We ran transition-state theory on RPBE with PBEsol's prefactor on a single Cu adatom at an A-type step on Cu(111) with 50% Ti in the edge row, at every other site (remark: the same calculation in r2SCAN+rVV10 missed its lab check on barriers; the added element's arrangement is assumed) and found that its rate per path of hopping along the step's foot (25 °C) is 1.1e+07 s⁻¹, its rate per path of hopping along the step's foot (100 °C) is 1.4e+08 s⁻¹, its rate per path of hopping along the step's foot (250 °C) is 2.5e+09 s⁻¹ and its rate per path of hopping along the step's foot (400 °C) is 1.3e+10 s⁻¹.
We ran PBE0-D3(BJ)//ωB97X-D3(BJ) on the gas-phase ion-pair formation e⁻ + SnCl3(NHtBu) → SnCl2(NHtBu)⁺ + Cl⁻ + e⁻ (remark: not checked against measurements) and found that its thermochemical threshold energy at 0 K is 7.65 eV.